Computed values

Crystal, System, Functional, Remark, Bond dissociation energy (BDE) at 0 K [eV]
the gas-phase dissociation AlMe2(OCH2CF3) → AlMe2 + OCH2CF3, -, CCSD(T)//ωB97X-D3(BJ), not checked against measurements, 5.29
the gas-phase dissociation Mg(EtCp)F → Mg(EtCp) + F, -, r2SCAN-D4//ωB97X-D3(BJ), not checked against measurements, 5.99
the gas-phase dissociation ScH(OiPr)2 → ScH(OiPr) + OiPr, -, r2SCAN-D4//ωB97X-D3(BJ), not checked against measurements, 4.93
the gas-phase dissociation MoCl4(OH) → MoCl4 + OH, -, CCSD(T)//ωB97X-D3(BJ), not checked against measurements; some of this molecule's thresholds have a large triples correction, 2.57
gas-phase dissociation AuCl(PMe3) → AuCl + PMe3, -, CCSD(T)//ωB97X-D3(BJ), not checked against measurements, 3.13
YCl₃·THF(g) → YCl₂·THF(g) + Cl(g), thf: tetrahydrofuran, B2GP-PLYP-D3(BJ)//ωB97X-D3(BJ), not checked against measurements, 5.70
gas-phase dissociation MoOCl(OiPr) → MoO(OiPr) + Cl, -, CCSD(T)//ωB97X-D3(BJ), not checked against measurements; some of this molecule's thresholds have a large triples correction, 4.31
the gas-phase dissociation Se(NH2)(NHtBu) → Se(NH2) + NHtBu, -, B2GP-PLYP-D3(BJ)//ωB97X-D3(BJ), not checked against measurements, 2.16